DFT results

C$_6$H$_6$N$_2$O$_4$Se (Cc, #9) by r2SCAN+D3(BJ) (remark: doubtful) → hole mass (harmonic mean over directions) 2.650 m_e
TaMg$_2$N$_3$ (C2/c, #15), +1.5% uniaxial strain along [010] by MACE-MPA-0 (machine-learned potential) → volume 12.5 Å³/atom
GeSi$_6$C (Amm2, #38) by PET-MAD-S 1.6 (machine-learned potential) → volume 17.6 Å³/atom
Cu6Sn2BiSb (P-6m2) by rSCAN → volume 18.2 Å³/atom
LiLuNiGe (F-43m) by MACE-MPA-0 (machine-learned potential) → volume 15.0 Å³/atom
Al$_4$CuNi (C2/m, #12) by PET-OMat-S (machine-learned potential) → volume 13.9 Å³/atom
Ni$_3$PtPdCo$_3$ (Fmmm, #69) by PBEsol → density of states within about 0.4 eV of the Fermi level 1.260 states/eV per atom, spin polarisation near the Fermi level -65.78 %, largest spin moment on one atom 1.812 μB
L12 TiPt3 (Pm-3m) by LAK (remark: doubtful) → density of states within about 0.2 eV of the Fermi level 0.368 states/eV per atom, mean Fermi velocity 2.652 10⁵ m/s